First-principles data

We ran HISS on an interstitial O atom near the interface of a HfSiO₄ layer on Si(001) (0.5 Å from interface 2 into the Si, lower (001) Si face in contact with HfSiO₄, 3×Si bonds for Q = +2, 2×Si bonds for Q = -2) (remark: one site in one model; not converged with the cell's size; its depth differs with its charge; the same calculation in HSE06 missed its lab check) and found that its effective correlation energy U (charge +1) is -2.82 eV.
When the reaction BH2OC(CF3)(CHC(CF3)(O))* → BHOC(CF3)(CHC(CF3)(O))* + H* on Ir(111) is calculated with rev-vdW-DF2 (remark: this method missed its lab check; a bond is so stretched that an adsorbate may be little more than its pieces; a lower, chelated state may have been missed; the path may not begin at the reactant's pose; no saddle was found on the path), the energy of the proposed path's top above the adsorbed reactant is 0.00 eV.
When Ni on Cd's site in zinc-blende CdTe [F-43m] (net spin 2 μB at charge 0 and 1 μB at charge -1) is calculated with HISS (remark: such barriers missed their lab check, and real ones can be far lower), the classical capture barrier from the configuration-coordinate curves (electron capture at charge 0) is 0.43 eV, the Marcus capture barrier (electron capture at charge 0) is 0.38 eV and the Marcus capture barrier (hole capture at charge -1) is 1.47 eV.
We ran r2SCAN+rVV10 on r2SCAN geometries on one impact of a neutral 50 eV Ar atom on bare Mo(110) (incident along the normal, aimed at a point 0.1 Å from the highest Mo atom, on a line that passes 0.10 Å from Mo at the top and 1.47 Å from Mo 2.1 Å below the top, slab at 0 K, at the moment of the greatest force on the projectile) (remark: not checked against measurements; one trajectory, not a mean) and found that its potential energy (relative to the slab at rest and the projectile far away) is 36.01 eV.
We ran r2SCAN+rVV10 on a surface Ru atom (bonded to H and 9 Ru, and to C of the adsorbate; level with the adsorbate-free surface's top heavy atom) beside intact adsorbed CpH on bare Ru(0001) slab (adsorption density 0.99 nm⁻²) and found that its bond length Ru-H is 1.95 Å, its shortest bond length Ru-Ru is 2.57 Å, its longest bond length Ru-Ru is 2.73 Å and its bond length Ru-C (to the adsorbate) is 2.60 Å.
When an O atom (bonded to 1 In and 2 Ga; 2.94 Å from the defect) at an O vacancy holding one H (charge -1; as H on metal; the missing O was bonded to 3 In; nearest metals In at 1.8 Å, In at 2.3 Å, In at 2.5 Å, Zn at 2.9 Å and Ga at 3.0 Å) in amorphous indium gallium zinc oxide with an atomic ratio of In:Ga:Zn = 2:3:1 is calculated with LAK on r2SCAN geometries (remark: such values missed their lab check; a learned potential made the glass; metals trap two of the electrons, and in HSE06 such forms are almost never as stable as charge +1), the quadrupole coupling C_Q of ¹⁷O is 5.62 MHz.
When a H_O center in sapphire (Al₂O₃) (charge state -2, 1 unpaired electron, off-center H, resembling a vacancy-interstitial pair) is calculated with PBEsol, the on-site force constant of H (softest direction) is 3.4 eV/Å², the on-site force constant of H (intermediate direction) is 6.6 eV/Å² and the on-site force constant of H (stiffest direction) is 9.9 eV/Å².
We ran DD-r2SCAN on a Re_Zn center in ZnO (spin-polarized, total moment 2 μB at charge state +3 and 3 μB at charge state +2) (remark: from an extrapolated curve; such barriers missed their lab check, and real ones can be far lower) and found that its classical capture barrier from the configuration-coordinate curves (electron capture at charge +3) is 0.04 eV, its Marcus capture barrier (electron capture at charge +3) is 0.04 eV and its Marcus capture barrier (hole capture at charge +2) is 0.14 eV.